{"formula": "F on a 4-fold site with a neighboring Sr atom in HfO₂ for Δμ(O) = −1.6 eV", "xc": "DFT-HSE06", "remark": "Fermi level 2 eV below the conduction edge", "E_form [eV]": 0.325}
{"formula": "WS₂ (dopant: Nb, doping density: 10^20.3/cm³, growth: 700 °C at anion share 0.7)", "xc": "r²SCAN", "remark": "an upper limit", "log10 of the compensating charge concentration in cm⁻³": 12}